Within r2SCAN meta-GGA, the point defect Bi_Mg in B1 magnesium monoxide is found to have a shortest Bi–O bond length, q = +3 of 2.08 angstrom, an off-center distance of the Bi dopant, charge state +3 of 0.01 angstrom, a shortest Bi–O bond length, q = 0 of 2.33 angstrom and an off-center distance of the Bi dopant, charge state 0 of 0.01 angstrom. Within r²SCAN+rVV10, polar orthorhombic (Pca21) ZrO2 with Sc on 12.5% of the cation sites and Nb on 12.5% of the cation sites (σ = 0, single SQS configuration, Zr24Sc4Nb4O64) is found to have a mean strain-clamped static permittivity, electronic plus ionic of 26.6, an ε11^S (static, a = long axis) of 22.7, a b-axis static k value at fixed strain of 28.5 and a static dielectric constant along the polar c axis at fixed strain of 28.6. a single Si adatom on bare θ-TaN(0001), ending in Ta was studied in rev-vdW-DF2 (remark: the same calculation in r2SCAN+rVV10 missed its lab check on barriers), where its hopping barrier along the easiest diffusion direction equals 0.421 eV. HCN adsorbed on the W(110) surface was studied in optB88-vdW//rev-vdW-DF2 (remark: the same calculation in rev-vdW-DF2 missed its lab check on binding energies), where its ΔG_ads (harmonic approximation, 200 °C, 10 Pa) equals -2.18 eV, its ΔG_ads (harmonic approximation, 300 °C, 10 Pa) equals -1.92 eV and its ΔG_ads (harmonic approximation, 400 °C, 10 Pa) equals -1.66 eV.